With r²SCAN, we obtain for ZnRh₂O₅ (zinc rhodium oxide) [Cmcm, no. 63] a largest atomic moment of 0.45 μB, a magnetisation of 0.00 T and a lead of parallel spins over the best other order of -2 meV per magnetic atom.
Calculations on Ge₂ReO₆ [P3̄1m, no. 162] with r²SCAN yield a largest atomic moment of 1.49 μB, a magnetisation of 0.00 T and a lead of parallel spins over the best other order of -33 meV per magnetic atom.
With r²SCAN, we obtain for ZrRu2O5 [Pmn21] a largest atomic moment of 1.01 μB, a magnetisation of 0.05 T and a size of the spin polarisation at Fermi level of 11 %.
Calculations on LiCa₁₂Ni₅Al₂O₂₄ [R32, no. 155] with r²SCAN (remark: the magnetic order is undecided) yield a largest atomic moment of 1.76 μB, a magnetisation of 0.12 T, a size of the spin polarisation at Fermi level of 100 % and a lead of parallel spins over the best other order of 1 meV per magnetic atom.
Calculations on Co₆Ga intermetallic [R3̄, no. 148] with r²SCAN yield a largest atomic moment of 1.82 μB, a magnetisation of 1.53 T, a size of the spin polarisation at Fermi level of 54 % and a lead of parallel spins over the best other order of 170 meV per magnetic atom.
Calculations on Fe2AlC [R-3m] with GGA-PBEsol yield a largest atomic moment of 1.01 μB, a magnetisation of 0.00 T, a size of the spin polarisation at Fermi level of 0.00 % and a lead of parallel spins over the best other order of -17 meV per magnetic atom.
Calculations on VO₂ (vanadium oxide) [Pmn2₁, no. 31] with r2SCAN+U yield a largest atomic moment of 0.82 μB, a magnetisation of 0.39 T and a lead of parallel spins over the best other order of 3.7 meV per magnetic atom.
Calculations on Ni₂Al₂O₅ (nickel aluminum oxide) [P2₁/m, no. 11] with r2SCAN+U yield a largest atomic moment of 1.65 μB, a magnetisation of 0.00 T and a lead of parallel spins over the best other order of -108 meV per magnetic atom.
Calculations on NiCoMoS4 [Pmm2] with r2SCAN+rVV10 yield a largest atomic moment of 2.04 μB, a magnetisation of 0.10 T, a size of the spin polarisation at Fermi level of 52 % and a lead of parallel spins over the best other order of 6 meV per magnetic atom.
With r²SCAN, we obtain for Ba₂NiAlN₃ (barium nickel aluminum nitride) [Pbca, no. 61] a largest atomic moment of 1.05 μB, a magnetisation of 0.00 T and a lead of parallel spins over the best other order of -31 meV per magnetic atom.
Calculations on Zn₃MnVN₄ (zinc manganese vanadium nitride) [P4̄2₁m, no. 113] with r²SCAN yield a largest atomic moment of 3.27 μB, a magnetisation of 0.00 T, a size of the spin polarisation at Fermi level of 0.00 % and a lead of parallel spins over the best other order of -8 meV per magnetic atom.
Calculations on Nb₄Co₂N (niobium cobalt nitride) [Fd3̄m, no. 227] with r²SCAN yield a largest atomic moment of 1.41 μB, a magnetisation of 0.36 T, a size of the spin polarisation at Fermi level of 74 % and a lead of parallel spins over the best other order of 42 meV per magnetic atom.
Calculations on WSiO₃ [Pmma, no. 51] with r2SCAN+U yield a largest atomic moment of 1.69 μB, a magnetisation of 0.00 T and a lead of parallel spins over the best other order of -595.9 meV per magnetic atom.
Calculations on Li13Mn17O40 [P-1] with r2SCAN+U (remark: the magnetic order is undecided) yield a largest atomic moment of 3.32 μB, a magnetisation of 0.66 T and a lead of parallel spins over the best other order of -1 meV per magnetic atom.
With r2SCAN+rVV10, we obtain for MoMn3As3 [C2/m] a largest atomic moment of 3.70 μB, a magnetisation of 0.00 T, a size of the spin polarisation at Fermi level of 0.00 % and a lead of parallel spins over the best other order of -44.1 meV per magnetic atom.
With r²SCAN, we obtain for Mn₃TiN₃ (manganese titanium nitride) [P4/mmm, no. 123] (remark: the magnetic order is undecided) a largest atomic moment of 3.44 μB, a magnetisation of 0.00 T, a size of the spin polarisation at Fermi level of 0.00 % and a lead of parallel spins over the best other order of -175.6 meV per magnetic atom.